First-principles data

[HSE06] SnPtGe (F-43m), (110) surface, 6.6 Å film: work function = 4.56 eV
[LDA] ordered ZnS₀.₅Te₀.₅(112̄0) surface (R3m, no. 160), d_slab = 4.0 Å: calculated band gap = 2.55 eV; vs expt.: bulk ZnS0.5Te0.5 (alloy): band gap = 2.36 eV
[r2SCAN] Zr6FeSb2 (P-62m), Ti substituting for Zr (13-fold site), 8.33% Ti: lattice constant a = 7.783 Å, lattice constant c = 3.596 Å, mean distance from the doped site to its 13 nearest neighbours = 3.194 Å, change in volume per atom = -1.281 %
[r²SCAN+D3(BJ)-ATM] Ta₂PtSe₆, neutral Se monovacancy (V_Se) (site 1 of 3) in a sheet, 27-atom cell, μ_i = μ_i(pure element) (remark: doubtful: it includes the strain energy of another functional's geometry): formation energy = 2.85 eV
[HSE06] alpha-CrSr₂O₄: largest spin moment on one atom = 1.758 μB
[PBEsol] CoRu₂Mo (P6̄m2, no. 187): volume = 13.2 Å³/atom
[PBEsol] Ni₄TiMg (F4̄3m, no. 216), substitutional Au on the Ni site (Au_Ni), 1 of 16 replaced: density of states within about 0.4 eV of the Fermi level = 0.857 states/eV per atom
[r²SCAN+rVV10] rhombohedral Bi₂Te₃ (R3̄m, no. 166): calculated widest gap near the Fermi level = 0.731 eV, calculated gap between filled and empty levels = 0.731 eV; vs expt.: band gap = 0.15 eV (0 K)
[LDA+U] HfGeO₄ (I4₁/a, no. 88), substitutional Co on the Ge site (Co_Ge), 1 of 8 replaced: net spin moment of the cell = 5 μB, largest spin moment on one atom = 3.124 μB
[r2SCAN] AgNCO (P2₁/m, no. 11): mean electron effective mass = 1.62 m_e
[HISS] ordered In₀.₈Ga₀.₂As (I4̄m2, no. 119): mean electron effective mass = 0.04 m_e
[rMGGAC] NaAu3ZrTe4 (P-43m), neutral Au-on-Na antisite, 36-atom cell: calculated widest gap near the Fermi level = 1.435 eV, calculated gap between filled and empty levels = 1.435 eV
[HSE12s] NbScMg₂O₆ (R3, no. 146), substitutional Hf on the Nb site (Hf_Nb), 1 of 4 replaced: calculated widest gap near the Fermi level = 5.016 eV, calculated gap between filled and empty levels = 0.312 eV, net spin moment of the cell = 1 μB, largest spin moment on one atom = 0.295 μB
[PBEsol] Fe2CuAl3 (P4/mmm): formation energy = -0.34 eV/atom
[rev-vdW-DF2] SnPb3Se4 (Cm) (remark: doubtful: the cell and its end members may not have kept one structure): energy of mixing from SnSe and PbSe in the Pnma structure = 6.388 meV/atom
[PBEsol] BiPd₄Pt(100) surface (C2/m, no. 12), d_slab = 9.3 Å: surface energy = 1.19 J/m2